{"compound": "monoclinic HfO2", "space_group": "P21/c", "system": "interstitial Mg, charge +2", "method": "HSE", "Mg–O distance (5th nearest O atom) [Å]": 2.09, "Mg–O stretching force constant for the 5th nearest O atom [eV/Å²]": 1.7, "distance between Mg and its nearest Hf neighbour [Å]": 2.50, "bond-stretching force constant k between Mg and its nearest Hf neighbor [eV/Å²]": 10.4}